GGA-PBE gives AlGaB2N4 (Cm, no. 8) a conduction-band effective mass of 0.70 m_0.
SCAN gives Zn2NaKF6 (Fm-3m, no. 225) a conduction-band effective mass of 0.47 m_0.
PW91 predicts that a freestanding sheet of boron nitride (P-6m2, no. 187) (1 layer) (remark: doubtful) has a conduction-band effective mass of 0.94 m_0.
r2SCAN meta-GGA gives Ba4SiGe3O12 (P1, no. 1) a conduction-band effective mass of 0.46 m_0.
GGA-PBE predicts that AlScGaInO6 (Cm, no. 8) has a conduction-band effective mass of 0.33 m_0.
r2SCAN meta-GGA predicts that VTaSb2O10 (Cm, no. 8) (remark: doubtful) has a conduction-band effective mass of 0.70 m_0.
rev-vdW-DF2 predicts that Au2LiCsS2 (C2/m, no. 12) has a conduction-band effective mass of 0.39 m_0.
r2SCAN meta-GGA gives In2AlScO6 (R3, no. 146) a conduction-band effective mass of 0.33 m_0.
r2SCAN meta-GGA gives PbSnCs2I6 (Pmn2_1, no. 31) a conduction-band effective mass of 0.60 m_0.
GGA-PBE gives Sc3In2N5 (C2/m) a conduction-band effective mass of 0.49 m_0.
MS2 gives NiNaKF6 (F-43m, no. 216) a conduction-band effective mass of 2.19 m_0.
AM05 gives In2GaAl2N5 (Imm2) a conduction-band effective mass of 0.16 m_0.